DFT results

Q: What does GGA-PBEsol give for Ga1 La1 N3 Sc1 [#107]?
A: The E_f is -1.0 eV/atom.